Calculated properties

V_O–H complex near the a-La2O3/a-HfO2 interface, 0.5 Å into the amorphous HfO2 from interface 1 by TASK (remark: one site in one model; shallow levels aren't counted; the passivant doesn't stay bonded at the defect; includes a wider rearrangement of the stack) -> stable charge state at the VBM of amorphous La2O3 3 e, most stable charge state when E_F lies at the CBM of a-La2O3 -1 e